Simulation summary

amorphous Mg0.9Er0.1O1.05 on Si by r2SCAN (remark: a learned potential made the glass; this method failed its lab check) -> mass density of the insulator 3.809 g/cm3, ε∞ of the gate dielectric 3.050
AlP (110)/Si3Ge (112) [diamond structure (110)] by r²SCAN+rVV10 -> work of separation (WoS) 2.64 J m-2, min. cross-interface atomic distance 2.29 Å, interfacial dipole shift -0.35 eV
substitutional Cd on the Al, Ga or In site at the In0.5Al0.5P/In0.5Ga0.5P(001) heterointerface, sheet concentration of 0.78×10¹⁴ atoms/cm² by r2SCAN -> segregation energy from bulk In0.5Ga0.5P 0.04 eV, segregation energy from bulk In0.5Al0.5P -0.14 eV
ZrSi2/Si (110), with Ca segregation by r2SCAN -> interface energy 0.83 J m-2
BaSiF6 (10-10)/SiO2 (110) [I-42d] by r²SCAN+rVV10 with HSE06 band edges -> valence-band offset (film minus the substrate) -0.44 eV, conduction-band offset (film minus the substrate) 2.04 eV
HfSiS (001)/PbSb2O6 (10-12) by r²SCAN+rVV10 -> smallest cross-interface atomic separation 2.12 Å, interface dipole potential step ΔV 0.06 eV
Te_Si at the NiSi(001)/Si(001) interface, sheet concentration of 0.56×10¹⁴ atoms/cm² by r2SCAN (remark: a nearly equal site gives another shift; an idealized interface; this method failed its lab check) -> Schottky barrier height change for electrons relative to the clean interface -0.07 eV
LaSi2/InAlAs2 (110) by r²SCAN with HSE06 band edges (remark: this method failed a lab check: a barrier's change between two contacts on one III–V crystal; this method failed a lab check: a barrier's change between two nitrides or other such compounds on Si or Ge) -> Schottky barrier to the conduction band 0.33 eV, Schottky barrier to the valence band 1.03 eV